| Crystal | Symmetry | Case | Functional | Remark | Calculated energy band gap [eV] |
|---|---|---|---|---|---|
| Au1 Ba2 O6 Sc1 | Fm-3m | - | DFT (r2SCAN) | - | 1.6 |
| AgAlSnTe4 | I-4 | - | SOGGA11-X | - | 2.8 |
| ordered In₀.₅Al₀.₅As | P3m1 | - | GW (G0W0 from r2SCAN) | - | 1.5 |
| ordered PSe₁.₅S₀.₅ | Cm | - | HSE06+D3 | - | 1.1 |
| Sr2NCl | R-3m | on the lattice of Ca2NCl | DFT (LDA) | - | 1.2 |
| Ga2B4N3As3 | Amm2 | - | TASK | - | 1.1 |
| Bi1 Cu2 Sc1 Se4 | Pmm2 | - | ωB97X | - | 5.0 |
| Be1 Hg1 S3 Se1 Zn2 | Cm | - | DFT (PBEsol) | - | 1.1 |
| ordered K₀.₅Rb₀.₅SeO₄F | P1 | (010) biaxial strain, ε∥ = -3%, ε⊥ = 0 | HSEsol | - | 5.2 |
| NbPtCu4 | F-43m | +2.4% biaxial strain in the (001) plane | BLYP | - | 0.0 |
| Ba3 Ir1 O6 | C2/m | (010) in-plane biaxial strain of -2.4% | hybrid DFT (HSE06) | - | 1.6 |
| Cd1 Pt2 Sc1 | P4/mmm | under 5 GPa pressure | TM | - | 0.0 |
| As1 La1 O4 | I4₁/amd | - | EV93 | - | 4.6 |
| Fe2 Pt2 Rh3 | C2/m | - | hybrid DFT (HSE06) | not the ground state | 0.0 |
| ordered GeS₀.₂₅Se₀.₂₅Te₀.₅ | P4/mmm | - | DFT (PBEsol) | - | 0.0 |
| WCu6Ti5 | Cmmm | - | hybrid DFT (HSE06) | - | 0.0 |